SOGGA predicts that a Ga atom occupying a Zn lattice site (Ga$_{Zn}$) in intermetallic V$_{2}$Ir$_{9}$Zn in P4/mmm (substituted fraction x = 1/4) has a D(E) averaged from about 0.4 eV below to about 0.4 eV above E$_{F}$ of 0.748 states/eV per atom. r2SCAN predicts that BaCu$_{6}$As$_{2}$ (barium copper arsenide) in P4/mmm has a D(E) averaged from about 0.4 eV below to about 0.4 eV above E$_{F}$ of 0.287 states/eV per atom. MS0 gives an Au atom occupying a Cu lattice site (AuCu) (site 1 of 2) in intermetallic PtCu$_{6}$Zn in P-6m2 (substituted fraction x = 1/18) a D(E) averaged from about 0.4 eV below to about 0.4 eV above E$_{F}$ of 0.343 states/eV per atom. LDA gives a W atom occupying a Ti lattice site (WTi) in intermetallic TiCuAl$_{4}$ in I4/mmm (substituted fraction x = 1/4) a D(E) averaged from about 0.4 eV below to about 0.4 eV above E$_{F}$ of 0.606 states/eV per atom.